SnP in I4mm
functional: DFT-PBEsol
in-plane ρλ product: 8.951 10⁻¹⁶ Ω m²
ρ<sub>0</sub> × λ (∥ c): 41.95 10⁻¹⁶ Ω m²

D022 titanium trialuminide
functional: DFT-PBEsol
in-plane ρλ product: 14.11 10⁻¹⁶ Ω m²
ρ<sub>0</sub> × λ (∥ c): 15.28 10⁻¹⁶ Ω m²

gamma titanium aluminide
functional: DFT-r2SCAN
in-plane ρλ product: 8.497 10⁻¹⁶ Ω m²
ρ<sub>0</sub> × λ (∥ c): 10.70 10⁻¹⁶ Ω m²

fcc copper, -0.8% biaxial strain in the (001) plane
functional: DFT-r2SCAN
in-plane ρλ product: 6.547 10⁻¹⁶ Ω m²
ρ<sub>0</sub> × λ (∥ c): 6.499 10⁻¹⁶ Ω m²
E<sub>strain</sub>: 0.534 meV per atom
mean in-plane stress σ<sub>∥</sub> (positive = tensile): -1.101 GPa

hafnium tungsten carbide (HfWC<sub>2</sub>) in P-3m1, on the lattice of HfTaC2
functional: DFT-PBEsol
in-plane ρλ product: 15.14 10⁻¹⁶ Ω m²
ρ<sub>0</sub> × λ (∥ c): 13.51 10⁻¹⁶ Ω m²

intermetallic MoRuRhAl in P4mm
functional: DFT-r2SCAN
in-plane ρλ product: 7.367 10⁻¹⁶ Ω m²
ρ<sub>0</sub> × λ (∥ c): 9.545 10⁻¹⁶ Ω m²

fcc silver, +0.75% biaxial strain in the (001) plane
functional: DFT-PBE
in-plane ρλ product: 8.674 10⁻¹⁶ Ω m²
ρ<sub>0</sub> × λ (∥ c): 8.725 10⁻¹⁶ Ω m²
E<sub>strain</sub>: 0.435 meV per atom
mean in-plane stress σ<sub>∥</sub> (positive = tensile): 0.579 GPa

Ge2 O1 in P-3m1
functional: DFT-r2SCAN
remark: doubtful: it relaxed to a cell whose proportions differ from the given one's by over 8%
in-plane ρλ product: 6.644 10⁻¹⁶ Ω m²
ρ<sub>0</sub> × λ (∥ c): 18.68 10⁻¹⁶ Ω m²

RuIrAgTi in P3m1
functional: DFT-PBEsol
in-plane ρλ product: 6.560 10⁻¹⁶ Ω m²
ρ<sub>0</sub> × λ (∥ c): 13.53 10⁻¹⁶ Ω m²

hcp zirconium, at 2 GPa
functional: DFT-r2SCAN
in-plane ρλ product: 16.50 10⁻¹⁶ Ω m²
ρ<sub>0</sub> × λ (∥ c): 11.34 10⁻¹⁶ Ω m²

C1 Mo2 N2 Nb1 in P-6m2
functional: DFT-PBEsol
in-plane ρλ product: 13.00 10⁻¹⁶ Ω m²
ρ<sub>0</sub> × λ (∥ c): 16.74 10⁻¹⁶ Ω m²
Poisson's ratio (Voigt–Reuss–Hill average): 0.227
longitudinal sound velocity v<sub>l</sub> (polycrystalline): 8.866 km/s
transverse elastic wave velocity in the polycrystal: 5.271 km/s
Debye temperature (elastic): 800.9 K

intermetallic HfTaCu<sub>2</sub> in P-6m2, on the lattice of TiTaCu2
functional: DFT-PBEsol
in-plane ρλ product: 11.54 10⁻¹⁶ Ω m²
ρ<sub>0</sub> × λ (∥ c): 11.50 10⁻¹⁶ Ω m²

B1 tantalum carbide, +2.4% uniaxial strain along [001]
functional: DFT-r2SCAN
in-plane ρλ product: 7.015 10⁻¹⁶ Ω m²
ρ<sub>0</sub> × λ (∥ c): 7.314 10⁻¹⁶ Ω m²
E<sub>strain</sub>: 11.67 meV per atom
tension-positive uniaxial stress: 14.25 GPa

rock salt niobium monocarbide in Fm-3m, +2% biaxial strain in the (001) plane
functional: DFT-PBEsol
in-plane ρλ product: 7.287 10⁻¹⁶ Ω m²
ρ<sub>0</sub> × λ (∥ c): 7.155 10⁻¹⁶ Ω m²
E<sub>strain</sub>: 20.75 meV per atom
mean in-plane stress σ<sub>∥</sub> (positive = tensile): 14.22 GPa

Li in Im-3m, -0.8% biaxial strain in the (001) plane
functional: DFT (LDA)
in-plane ρλ product: 8.963 10⁻¹⁶ Ω m²
ρ<sub>0</sub> × λ (∥ c): 9.013 10⁻¹⁶ Ω m²
E<sub>strain</sub>: -0.086 meV per atom
mean in-plane stress σ<sub>∥</sub> (positive = tensile): 0.034 GPa

Cu2MoRu in P4/mmm, on the lattice of Ti2MoRu
functional: DFT-r2SCAN
in-plane ρλ product: 6.459 10⁻¹⁶ Ω m²
ρ<sub>0</sub> × λ (∥ c): 11.63 10⁻¹⁶ Ω m²

NaAu2 in P6/mmm
functional: DFT-PBEsol
in-plane ρλ product: 13.51 10⁻¹⁶ Ω m²
ρ<sub>0</sub> × λ (∥ c): 9.091 10⁻¹⁶ Ω m²

face-centered cubic iridium, +3.6% uniaxial strain along [001]
functional: DFT-PBE
in-plane ρλ product: 3.912 10⁻¹⁶ Ω m²
ρ<sub>0</sub> × λ (∥ c): 3.516 10⁻¹⁶ Ω m²
E<sub>strain</sub>: 24.60 meV per atom
tension-positive uniaxial stress: 14.47 GPa

cubic lutetium dihydride, +1.5% biaxial strain in the (001) plane
functional: DFT-r2SCAN
in-plane ρλ product: 13.93 10⁻¹⁶ Ω m²
ρ<sub>0</sub> × λ (∥ c): 14.40 10⁻¹⁶ Ω m²
E<sub>strain</sub>: 2.527 meV per atom
mean in-plane stress σ<sub>∥</sub> (positive = tensile): 2.509 GPa

B2 ruthenium aluminide in Pm-3m, -2.25% biaxial strain in the (111) plane, other dimensions held
functional: DFT-r2SCAN
in-plane ρλ product: 5.299 10⁻¹⁶ Ω m²
ρ<sub>0</sub> × λ (∥ c): 5.540 10⁻¹⁶ Ω m²
E<sub>strain</sub>: 23.82 meV per atom
mean in-plane stress σ<sub>∥</sub> (positive = tensile): -13.51 GPa

titanium molybdenum carbide (TiMoC) in P3m1
functional: RPBE
in-plane ρλ product: 19.66 10⁻¹⁶ Ω m²
ρ<sub>0</sub> × λ (∥ c): 17.73 10⁻¹⁶ Ω m²

L10 AuCu in P4/mmm, +1.5% biaxial strain in the (001) plane
functional: DFT-PBEsol
in-plane ρλ product: 7.343 10⁻¹⁶ Ω m²
ρ<sub>0</sub> × λ (∥ c): 8.623 10⁻¹⁶ Ω m²
mean in-plane stress σ<sub>∥</sub> (positive = tensile): 1.229 GPa

hcp scandium in P6<sub>3</sub>/mmc, at 3 GPa
functional: DFT-PBEsol
in-plane ρλ product: 12.98 10⁻¹⁶ Ω m²
ρ<sub>0</sub> × λ (∥ c): 4.827 10⁻¹⁶ Ω m²

Pt2Si in I4/mmm
functional: DFT-r2SCAN
in-plane ρλ product: 17.28 10⁻¹⁶ Ω m²
ρ<sub>0</sub> × λ (∥ c): 6.435 10⁻¹⁶ Ω m²